Simulation summary

tetragonal Rh1 Ti2 [I4/mmm], uniaxial strain ε = +1.5% along [001] by DFT (LDA) -> density of states within about 0.2 eV of the Fermi level 0.488 states/eV per atom, mean Fermi velocity 4.049 10⁵ m/s
monoclinic C2 Sc2 Ti1 [C2/m], in the unit cell of Sc2MnC2 by AM05 -> calculated band gap 0.00 eV
cubic Ca2 Sn1 Zn1 [Fm-3m] by DFT (r2SCAN) -> energy of formation -0.54 eV/atom
L12-ordered Au3Cu, biaxially strained by +2% in the (111) plane by DFT-PBEsol -> mean in-plane stress, positive in tension 3.366 GPa
rhombohedral ordered AlP0.75As0.25 [R3m] by PET-OMat-S+D3(BJ) (machine-learned potential) (remark: without LO-TO splitting) -> top optical phonon 464 cm-1
hexagonal Cd1 Ce1 Ni1 [P-62m] by MACE-MPA-0 (machine-learned potential) -> shear modulus (Hill average) 24.83 GPa, Young's modulus (Hill average) 66.69 GPa, elastic constant C11 95.03 GPa, elastic constant C12 53.93 GPa, elastic constant C13 61.79 GPa, elastic constant C33 91.62 GPa
InGa4AlP6 [Pmm2] by hybrid DFT (HSE06) -> lattice constant a 3.907 Å, lattice constant b 3.909 Å, lattice constant c 16.65 Å, density 3.961 g/cm³, mean distance to the nearest neighbour 2.384 Å, shortest distance from P to its first shell of neighbours 2.365 Å
Hg2ZnSeTe2 [P3m1], at 4 GPa by DFT (r2SCAN) -> change in volume -7.310 %